{"formula": "WSSe", "sg": "P-6m2", "case": "neutral W vacancy (next to 6 Se), 24-atom cell", "xc": "PBEsol", "net spin magnetization integrated over the cell [μ_B]": 0.000, "maximum site-projected spin moment [μ_B]": 0.000}